Calculated properties

| compound | symmetry | system | method | remark | result | observed |
|---|---|---|---|---|---|---|
| ordered W₀.₅Mo₀.₅Ru | #123 | - | PET-OMat-S (machine-learned potential) | - | elastic constant C44 145.8 GPa; Poisson's ratio (Hill average) 0.320; longitudinal speed of sound in a polycrystal 5.627 km/s; transverse speed of sound in a polycrystal 2.896 km/s; elastic Debye temperature 392.2 K | - |
| CsZnAs | P63/mmc | - | r2SCAN | - | hole mass (harmonic mean over directions) 0.131 m_e | - |
| PbSn₃Ge₄Si₄ | #1 | - | PBEsol | - | volume 25.6 Å³/atom | - |
| MoV₅ | #164 | - | r2SCAN | - | volume 13.6 Å³/atom | - |
| YIn₃Sb₂S₆ | #8 | - | PBEsol | - | transverse speed of sound in a polycrystal 1.858 km/s; elastic Debye temperature 211.3 K | - |
| ordered Mg₀.₁₂₅Cd₀.₂₅Zn₀.₆₂₅Se | #156 | - | PET-OMat-S+D3(BJ) (machine-learned potential) | - | volume 24.5 Å³/atom | - |
| Al₂SeSBr₂ | #2 | at the lattice parameters of Al₂SeSCl₂ | HSE12+SOC | - | calculated smallest direct gap 4.508 eV | - |
| Nb6RhAu | Pm-3 | - | HSE06 | - | bulk modulus 213 GPa | - |
| ZnCoSr₂O₂Se₂ | #156 | -1% strain applied along the [112̄0] axis | LC-ωPBE | not the ground state | net magnetic moment 0.38 μB/atom | - |
| AlNiRuMn | #216 | - | mBEEF | - | net magnetic moment 1.02 μB/atom | - |
| CuMn₂Y | #160 | - | PBEsol | doubtful: the run may have ended in a false, metastable or unconverged electronic or spin state | lowest optical phonon at the zone centre (negative if imaginary) 124.4 cm⁻¹ | - |
| AuCuY₂ | #225 | - | HSE06 | - | density of states within about 0.2 eV of the Fermi level 0.452 states/eV per atom; mean Fermi velocity 5.821 10⁵ m/s | - |
| K4Cu4SeS3 | Imm2 | -1.2% biaxial strain in the (010) plane | PBEsol | - | volume 21.3 Å³/atom | - |
| BiLi₃Se₃S | #8 | - | rev-vdW-DF2 | - | volume 25.2 Å³/atom | - |
| B₂NP | #26 | - | rSCAN | doubtful | mean electron effective mass 0.28 m_e | - |
| B6As3PSb2 | P1 | - | optB86b-vdW | - | hole mass (harmonic mean over directions) 0.245 m_e | - |
| InAlSi₂O₇ | #5 | - | r²SCAN-L | - | hole mass (harmonic mean over directions) 2.420 m_e; energy of mixing from In2Si2O7 and Al2Si2O7 in the C2/m structure -8.657 meV/atom | - |
| VMg₃O₄ | #65 | - | HISS | not the ground state | calculated band gap 3.67 eV | - |
| RbCsHOCl | #1 | - | PBEsol | - | volume 26.3 Å³/atom | - |
| V₄MoSc | #216 | - | PBEsol | - | lowest optical phonon at the zone centre (negative if imaginary) 126.8 cm⁻¹ | - |
| Nb₅TaS₆ | #162 | (0001) plane strained biaxially by +3%, remaining dimensions unchanged | r2SCAN | - | calculated band gap 0.00 eV | - |
| Ca₃N₂ | #194 | - | r2SCAN | - | volume 19.1 Å³/atom | - |
| ZnAg₂SiSTe₃ | #8 | - | PBEsol | - | elastic Debye temperature 195.4 K | - |
| GaCdAgSe₃ | #8 | - | r2SCAN | doubtful: the gap is so narrow that the bands may be inverted | hole mass (harmonic mean over directions) 0.812 m_e | - |
| LiSmS2 | R-3m | +2.25% shear strain between [0001] and [11-20] | SevenNet-0 (machine-learned potential) | without LO-TO splitting | highest zone-center phonon frequency 269 cm-1 | - |
| MgSc2Sn | P4/mmm | - | PBEsol | - | bulk modulus 68 GPa | - |
| SnZnCa | #216 | - | HSE06 | - | density of states within about 0.2 eV of the Fermi level 0.090 states/eV per atom; shear modulus (Hill average) 32.62 GPa; Young's modulus (Hill average) 79.50 GPa; elastic constant C11 94.70 GPa; elastic constant C12 23.30 GPa; elastic constant C44 30.71 GPa | - |
| NaLuBi2O6 | R3 | - | WC | - | formation energy -1.78 eV/atom | - |
| BC8 Si | - | at a pressure of 2 GPa | r2SCAN | - | bulk modulus 102 GPa | Si (Si-III (bc8), Ia-3): bulk modulus = 117 GPa (pressure derivative fixed at 5, compression) |
| Sr2AsCl | R-3m | +3% biaxial strain in the (0001) plane, other dimensions held | vdW-DF2 | - | energy relative to the unstrained cell 12.47 meV/atom; mean in-plane stress, positive in tension 2.066 GPa | - |
| In₂Al₃AsBi₄ | #160 | - | PET-OMAD-S (machine-learned potential) | - | bulk modulus 41 GPa | - |
| Al₆Fe₃Ti₂Hf | #44 | - | r2SCAN | - | density 6.073 g/cm³; mean distance to the nearest neighbour 2.575 Å; lattice constant a 4.265 Å; lattice constant b 12.79 Å; lattice constant c 6.051 Å; mean distance from the Fe site to its 14 nearest neighbours 2.789 Å | - |